DFT results

Compound	Symmetry	Case	Method	Remark	Result
C	Fd-3m	B on C's site next to Sn on C's site, in its lowest form at each charge	HSE	the pair may not be bound	thermodynamic transition level ε(0/-1) relative to the valence band maximum at a hydrostatic volumetric strain of -1.5% 2.500 eV; thermodynamic transition level ε(0/-1) relative to the valence band maximum at a hydrostatic volumetric strain of +1.5% 2.432 eV; Ev-referenced 0/-1 charge-state transition energy at -2% biaxial strain in the (001) plane, most favourable orientation 2.424 eV; Ev-referenced 0/-1 charge-state transition energy at +2% biaxial strain in the (001) plane, most favourable orientation 2.154 eV; (0/-1) charge transition level above the VBM at -1% strain under uniaxial stress along [110], most favorable defect orientation 2.480 eV; (0/-1) charge transition level above the VBM at +1% strain under uniaxial stress along [110], most favorable defect orientation 2.425 eV
reaction Ru(dmpd)2* → Ru(dmpd)* + dmpd* on Ru(0001) precovered with 7.5 NH per nm²	-	1.59 nm² cell, dmpd: 2,4-dimethylpentadienyl	harmonic transition-state theory on r2SCAN+rVV10//rev-vdW-DF2	the same calculation in rev-vdW-DF2 missed its lab check on clean surfaces' barriers; the layer has a lower arrangement that the search missed; the saddle has no imaginary mode on a rigid slab; the saddle is mainly another motion than the bond's breaking; may be too fast, as any rise to the separated fragments isn't counted	log10 k_fwd (s⁻¹) at 200 °C -3.6; log10 k_fwd (s⁻¹) at 300 °C -0.8; log10 k_fwd (s⁻¹) at 400 °C 1.1; log10(reaction probability per collision from the gas) at 300 °C, site blocking by the layer ignored -13.6
amorphous In-Ga-Zn oxide (In:Ga:Zn = 3:2:1)	-	O atom (bonded to 3 In and 1 Zn; 3.99 Å from the defect) at an O vacancy (charge 0; the missing O was bonded to 4 In; nearest metals In at 1.7 Å, In at 2.1 Å, In at 2.1 Å, In at 2.3 Å and Ga at 3.3 Å)	LAK on r2SCAN geometries	such values missed their lab check; a learned potential made the glass	electric quadrupole coupling constant C_Q of the O-17 nucleus 2.50 MHz
amorphous gallium-zinc oxide (1:2 Ga:Zn)	-	O atom (bonded to 1 Ga and 2 Zn; 3.38 Å from the defect) at an O vacancy (charge +2; the missing O was bonded to 4 Zn; nearest metals Zn at 2.4 Å, Zn at 2.5 Å, Zn at 2.7 Å, Zn at 2.8 Å and Zn at 3.2 Å)	LAK on r2SCAN geometries	such values missed their lab check; a learned potential made the glass	electric quadrupole coupling constant C_Q of the O-17 nucleus 4.62 MHz
Ni_Ru substitutional defect at the coincidence-site interface of RuAl(110) and TiN(111) with Ti termination of TiN	-	most stable site, one solute atom per 1.64 nm², matched at 13:21 surface cells, rotated by 11.3°, TiN strained by 1.7% and -1.2%	r²SCAN	an idealized interface, with no sites tried inside the TiN	r_min(Ni–Al) measured from the solute 2.43 angstrom; r_min(Ni–Ru) measured from the solute 2.83 angstrom; Bader charge on the Ni solute atom -1.27 e; Voronoi polyhedral volume of the Ni solute atom 12.8 Å3
a single Au adatom at a B step (with a triangular microfacet) of Zn(0001)	-	-	transition-state theory on RPBE with r2SCAN+rVV10's prefactor	the same calculation in r2SCAN+rVV10 missed its lab check on barriers; the adatom is metastable, as it's lower once it enters or rearranges the surface; the prefactor is assumed, and may be tenfold off; only a scale, as the barrier is under 3 kT	step-down rate per path via exchange with a step-edge atom at 25 °C 8.1e+10 s⁻¹; step-down rate per path via exchange with a step-edge atom at 100 °C 1.4e+11 s⁻¹; step-down rate per path via exchange with a step-edge atom at 250 °C 2.7e+11 s⁻¹; step-down rate per path via exchange with a step-edge atom at 400 °C 3.8e+11 s⁻¹
precursor complex in the gas-phase ligand metathesis of CuI with Al(CH3)2Cl giving CuCl and Al(CH3)2I	-	singlet	PW6B95-D3(BJ)//ωB97X-D3(BJ)	not checked against measurements	enthalpy relative to the separated reactants at 298 K -122.6 kJ mol⁻¹
interstitial Mg in amorphous WSi2	-	relaxed from the largest voids, mean over sites	r²SCAN	a learned potential made the glass	QB(Mg) at the TS of the lowest-Ea hop 1.60 e; volume assigned to magnesium by Bader partitioning at the transition state of the lowest-activation-energy hop 5.7 Å3; magnetic moment of Mg at the saddle point of the jump with the lowest migration barrier 0 Bohr magnetons; d_min(Mg–X), X = any atom, at the lowest-energy-barrier saddle point 2.46 angstrom
amorphous gallium-zinc oxide (1:1 Ga:Zn)	-	O atom (bonded to 1 Ga and 2 Zn; 3.41 Å from the defect) at an O vacancy holding two H (charge +2; as one H on metal and a hydroxyl; the missing O was bonded to 2 Ga and 1 Zn; nearest metals Zn at 1.7 Å, Ga at 1.8 Å, Ga at 3.0 Å, Ga at 3.1 Å and Ga at 3.6 Å)	r²SCAN	not checked against measurements; a learned potential made the glass; includes a lasting rearrangement of the glass; without the cell's charged background, about 0.2 eV higher per unit of positive charge; with the core hole its sign may differ	ΔEB(O 1s, initial state) with respect to the pristine-film O average -0.37 eV; change in the atom's initial-state O 1s binding energy on introducing the defect 0.24 eV
amorphous Ga2O3	-	Ga atom (bonded to 5 O; 3.64 Å from the defect) at interstitial H (charge -1; as a hydroxyl; nearest metals Ga at 2.4 Å, Ga at 2.6 Å, Ga at 3.0 Å, Ga at 3.4 Å and Ga at 3.4 Å)	r²SCAN	such values missed their lab check; a learned potential made the glass; metals trap two of the electrons; includes a lasting rearrangement of the glass	⁷¹Ga quadrupole coupling C_Q (eQV_zz/h) -9.5 MHz; electric field gradient asymmetry parameter 0.83
zinc-blende GaAs	F-43m	Ga on As's site next to Ga on As's site, charge +1, spin 1/2, about Cs symmetry, nucleus: Ga with 2 As at 2.42 Å and 2 Ga at 2.43 to 2.63 Å, 2.63 Å from the atom with the most spin	DD-PBE0 on HSE06 geometries	the ground state is unsure	N↑ − N↓ in the atom's Voronoi cell 0.003 electrons
a 5-atom Zn cluster on Ir(111)	-	lowest form found, unreacted with the surface	GGA-PBEsol	the same calculation in r2SCAN+rVV10 missed its lab check; a larger cell may hold a lower, longer shape	binding energy of one atom to the rest of the adsorbed cluster, relative to an isolated adatom (positive if bound) 0.34 eV
niobium nitride	P-6m2, no. 187	substitutional titanium impurity at the niobium site	r²SCAN	not checked against measurements	dissolution energy of Ti with elemental bulk Ti and Nb as reference states -0.55 eV
an extra Zn atom in amorphous Zn2SiO4	-	Fermi level at mid-gap	r2SCAN+rVV10 on r2SCAN geometries	not checked against measurements; a learned potential made the glass	lowest-energy charge state 2 e
fluorinated anatase TiO2(001), with 4.7 terminal F per nm²	-	recoil ejection of TiF from the surface, kick along the outward normal to the group TiF as a whole, which has 4 Ti-O bonds to the surface and whose Ti lies 1.45 Å below the highest atom, 1.28 nm² cell at 0 K, one trajectory after a recoil of 15.42 eV, the departing fragment being the kicked atoms with any ligands that hung on them, less any that have broken away	r2SCAN molecular dynamics	-	Δz_frag at t = 8.05 fs 0.53 angstrom; Δz_frag at t = 16.15 fs 1.02 angstrom; Δz_frag at t = 26 fs 1.54 angstrom; Δz_frag at t = 37.24 fs 2.01 angstrom; Δz_frag at t = 53.52 fs 2.54 angstrom; Δz_frag at t = 74.21 fs 3.02 angstrom
niobium	Im-3m, no. 229	interstitial helium atom at the 1/2⟨111⟩ edge dislocation, Burgers vector 1/2⟨111⟩, line along ⟨112⟩, glide plane (110), one defect per 8.0 Å of line	RPBE on PBEsol geometries	the same calculation in r2SCAN missed its lab check in other metals	binding energy to the dislocation (positive = attractive) 0.60 eV
bixbyite In2O3	Ia-3	Mn on In's site, C2-symmetric In site, charge +1, 3 unpaired electrons, no free-carrier scattering, 1e20 defects/cm³	HSE06 (partly with r2SCAN force constants) + T-matrix and Boltzmann transport	the same calculation in r2SCAN missed its lab check on dopants that give free carriers; the defect's scattering is probably a little low; leaves out scattering by the defect's spin or reorientation	lattice thermal conductivity reduction at room temperature 7.2 %; additional thermal resistivity at room temperature 6.1 m K/kW
nickel monosilicide	Pnma, no. 62	random distribution of Ir on the Ni sublattice, 3.1 per 100 lattice sites, or 6% of the Ni sites	LDA on PBEsol geometries	-	N(EF) 0.27 states/(eV atom)
N-terminated (10-11) surface of epsilon-phase TaN containing one Zn-on-Ta point defect at a depth of 3.3 Å	-	-	BEEF-vdW on rescaled rev-vdW-DF2 geometries	the same calculation in rev-vdW-DF2 missed its lab check on pure metals	substitution energy of Zn for Ta relative to bulk Zn and bulk Ta 3.36 eV
H abstraction from CH3CH2I* forming CH3CHI* and H* on Mo(110) functionalized with 2.3 acac per nm²	-	1.75 nm² cell, acac: acetylacetonate	RPBE//rev-vdW-DF2	an adsorbed state may be short-lived; the layer has a lower arrangement that the search missed	transition-state energy relative to the separately adsorbed products 0.75 eV
amorphous oxide with a metal composition of In:Ga:Zn = 2:1:2	-	Zn atom (bonded to 4 O; 3.67 Å from the defect) at interstitial H (charge -1; as H on metal; nearest metals Zn at 1.7 Å, Ga at 2.0 Å, Zn at 2.0 Å, Ga at 3.1 Å and Zn at 3.2 Å)	HSE06 on r2SCAN geometries	such values missed their lab check; a learned potential made the glass; usually not the lowest form at this charge; the sign means little, as η is near 1	nuclear quadrupole coupling constant C_Q of ⁶⁷Zn -17.7 MHz
the transition state for diffusion of B into the Si-terminated PtSi(011) surface	-	axes b < a < c, 1.3 B atoms/nm², between its most stable site up to 2.37 Å deep and that 2.37 to 4.73 Å deep	rev-vdW-DF2	-	B height above the topmost atoms of the clean surface -3.23 angstrom; nearest B–Si separation 1.90 angstrom; nearest B–Pt separation 2.00 angstrom; net Bader charge of B -0.30 e
bcc W Σ3 (112)[1-10] coherent twin boundary with Al at the boundary	-	1.36 solute atoms per nm²	r²SCAN	this method missed its lab check	segregation energy at the most stable site, relative to the most stable site in bulk W (negative = bound) -0.19 eV
amorphous oxide with a metal composition of In:Ga:Zn = 1:3:2	-	O atom (bonded to 2 Ga and 1 Zn; 3.49 Å from the defect) at interstitial H (charge +1; as a hydroxyl; nearest metals Ga at 2.4 Å, Zn at 2.6 Å, Ga at 2.7 Å, Ga at 2.9 Å and Zn at 3.0 Å)	r²SCAN	such values missed their lab check; a learned potential made the glass	electric quadrupole coupling constant C_Q of the O-17 nucleus 5.94 MHz; electric field gradient asymmetry parameter 0.20
diamond cubic silicon	-	gold on a lattice site paired with selenium on a lattice site, net spin 1 μB at charge 0 and 0 μB at charge -1	r²SCAN	such values missed their lab check	E(q = 0, Req of q = -1) − E(q = 0, Req of q = 0) 0.11 eV; Huang–Rhys factor on the q = 0 potential energy surface, starting from the q = -1 structure 7.0; effective mode energy in charge state 0, one-dimensional 0/-1 configuration coordinate 16 meV; E(q = -1, Req of q = 0) − E(q = -1, Req of q = -1) 0.10 eV; Huang–Rhys factor on the q = -1 potential energy surface, starting from the q = 0 structure 7.0; effective mode energy in charge state -1, one-dimensional 0/-1 configuration coordinate 15 meV
amorphous indium-gallium oxide (3:1 In:Ga)	-	O atom (bonded to 3 Ga; to 4 Ga without the defect; 3.56 Å from the defect) at interstitial H (charge +1; as a hydroxyl; nearest metals Ga at 2.4 Å, In at 2.6 Å, In at 2.7 Å, In at 2.8 Å and In at 3.1 Å)	r²SCAN	such values missed their lab check; a learned potential made the glass	electric quadrupole coupling constant C_Q of the O-17 nucleus 3.48 MHz; electric field gradient asymmetry parameter 0.71
Si0.5Ge0.5(100)-(2×1), with one Cl on each dimer atom	-	etch step (*Si)SiCl3 + HCl(g) → *SiH + SiCl4(g) (HCl breaking the last Si-Si back bond; once the site has reacted with 2 HCl), at the Si that starts bonded to Cl at 2.04, Cl at 2.04, Cl at 2.04 and Si at 2.38 Å, whose 2.38 Å bond breaks, 1.22 nm² cell	HSE06-D3(BJ)//r2SCAN+rVV10	r2SCAN+rVV10 missed its lab check on barriers; a higher saddle may lie on the way; a lower path may exist; includes the strain of a crowded layer; may include the relief of strain in an etched pit; one random arrangement of the alloy	reverse barrier height measured from the adsorbed product state 3.36 eV
Ru2Si	Pnma, no. 62	one excess Ru atom, having taken the site of one Si, which it pushed off	r²SCAN	may depend on the cell's size	relaxation volume in a 192-site supercell 20.9 Å3; shortest defect–Si distance 2.44 angstrom; Q_Bader(Ru), defect atom 0.01 e
rutile TiO2 with 4 interstitial H and 1 Ti vacancy in 16 formula units	-	lowest arrangement found, stress-free, space group P1, the ideal rutile cell's axes a ≤ b	PBEsol on r2SCAN+rVV10 geometries	this method missed its lab check; the rutile cell can't hold a distortion that may lower it	clamped-ion permittivity ε∞,a 6.79; high-frequency dielectric constant along b 6.78; high-frequency dielectric constant along c 7.91
m-hafnium oxide	-	substitutional niobium impurity at the hafnium site paired with a substitutional silicon impurity at the hafnium site, net spin 1 μB at charge -2 and 2 μB at charge -3	HSE	may be a broken-symmetry spin state; the pair isn't bound at some charges; the carrier changes its orbital on the way; such barriers missed their lab check, and real ones can be far lower	ΔEb for electron capture, q = -2 (classical, from potential energy curves along the configuration coordinate) 0.08 eV; Marcus barrier for electron capture in charge state -2 0.07 eV
Pb-substituted Si3Ge (P-4m2, 6.25% of Ge atoms replaced, dopant density 7.5×10²⁰ cm⁻³)	-	ordered alloy, periodic array of neutral dopants, at the undoped r2SCAN lattice, no spin-orbit coupling	r²SCAN	not checked against measurements	ΔE_VBM (doped minus undoped, host cores aligned) 0.047 eV; unfolded spectral weight of the valence band maximum 97 %; Pb contribution to the valence band maximum 3.7 %; shift of the conduction band minimum on doping, referenced to the host atomic cores -0.048 eV; unfolded spectral weight of the conduction band minimum 97 %; Pb-projected weight of the conduction-band edge 5.0 %
antimony telluride	-	lattice Te atom given an initial recoil energy, tetradymite structure, bonded to 6 Sb, 140-atom cell at 0 K, at r2SCAN+rVV10's lattice, kicked along [0.61 -1 0.39 -0.08], 37° from pointing at a bonded neighbour, on a line that passes 1.6 Å from the Te atom 4.0 Å ahead, one trajectory after a recoil of 20.6 eV	HSE06 on r2SCAN geometries	not checked against measurements	maximum potential energy along the trajectory relative to the perfect crystal 14.25 eV